[DFT-LDA] In4AlP5 [Imm2]: CBM effective mass = 0.08 m0